zinc-blende aluminum nitride; the study of doping limits (r2SCAN, against HSE06's band edges); n-type pinning energy below the CBM -1.64 eV; p-type pinning level E_pin − E_VBM 0.34 eV; larger of the doping-limit offsets EC − E_lim(n) and E_lim(p) − EV 0.34 eV